First-principles data

| Crystal | Space group | System | Theory | Remark | ΔE_sub [eV] |
|---|---|---|---|---|---|
| Al2NiRh | P4/mmm | Si on the Al site (site 1 of 2), 1 out of 12 | hybrid DFT (HSE06) | doubtful: it includes the strain energy of another functional's geometry | 0.8 |
| AlIn2ScO6 | C2/m | As on the O site (3-fold site), 1 out of 24 | hybrid DFT (HSE06) | - | 6.3 |
| Ni5Mg3O8 | R-3m | Cu on the Ni site (site 1 of 3), 1 out of 10 | hybrid DFT (HSE06) | not the ground state; doubtful: it includes the strain energy of another functional's geometry | 2.5 |
| Ni6Zn2N | P4/mmm | In substituting for Zn, 1 in 8 | PET-OMAD-S (machine-learned potential) | - | 0.3 |